First-principles data

[HSE06 + SOC] sodium osmium oxide (Na2OsO4) (P-62m, hexagonal), positive charge carriers (holes): Seebeck coefficient at 900 K (doping 1e+18 per cm³) = 824 μV/K, Seebeck coefficient at 900 K (doping 1e+19 per cm³) = 626 μV/K, Seebeck coefficient at 900 K (doping 1e+20 per cm³) = 427 μV/K, Seebeck coefficient at 900 K (doping 1e+21 per cm³) = 230 μV/K